DFT results

crystal & space group & system & functional & remark & result \\
\hline
Zr2PdNiCu2In2 & No. 115 & Co atom occupying a Cu lattice site (CoCu) (site 2 of 2), 1 in 8 & DFT-PBEsol & - & substitution energy E_sub 0.25 eV \\
MgZn2Te3 & No. 36 & neutral Zn on the Mg site (ZnMg), 24-atom cell & DD-r²SCANH & - & computed maximum gap around the Fermi energy 2.531 eV; computed highest occupied to lowest unoccupied eigenvalue gap 2.531 eV \\
Nb2CrMn & No. 123 & neutral Cr on the Nb site (CrNb), 32-atom cell & DFT-HSE06 & - & near-Fermi-level density of states (DOS, window half-width ≈ 0.4 eV) 0.527 states/eV per atom \\
(0001) PuCl3 surface & No. 176 & 6.2 Å film & LDA+U & - & maximum atom-resolved spin moment 4.799 μB \\
CsLiCd3O4 & No. 8 & neutral vacancy on the Cd sublattice (VCd) (site 1 of 3), 27-atom cell, from the pure elements & DFT-r2SCAN & - & defect formation enthalpy ΔH_f 4.87 eV \\
NbVSn2S6Se2 & No. 8 & - & PBEsol+DMFT & - & max. long-lived d moment (PM state) 1.859 μB; largest instantaneous d-shell moment m_inst 2.305 μB \\
Ti8C5 & No. 166 & Sn atom occupying a Ti lattice site (SnTi) (3-fold site), 1 in 16 & PET-OMat-S (machine-learned potential) & - & substitution energy E_sub 2.11 eV \\
SrAu3Zn2 & P6/mmm & Al substituting for Zn, 1 in 12 & DFT-r2SCAN & - & lattice constant a 5.868 angstrom; length of lattice vector c 4.055 angstrom; average distance from the dopant site to its 6 nearest neighbors 2.617 angstrom; volumetric strain based on volume per atom 0.164 % \\
Pb5Se2Te3 & Immm & (100) surface, 8.9 Å film & DFT (LDA) & doubtful: the cells may differ in a second way, such as a distortion that only some of them made, so their differences needn't come from the stated change & computed energy band gap 0.78 eV \\
Ti5WRu4 & No. 123 & neutral vacancy on the W sublattice (VW), 40-atom cell & DFT-PBEsol & - & near-Fermi-level density of states (DOS, window half-width ≈ 0.4 eV) 0.493 states/eV per atom \\
Ti2V4W3 & P-3m1 & (10-11) surface, 10.2 Å film & DFT-HSE06 & - & net spin moment 0.76 μ_B/atom \\
CsK11Ga12H12 & C2/m & close pair & HISS & doubtful: it includes the strain energy of another functional's geometry & pair interaction energy (negative = attractive) -0.023 eV \\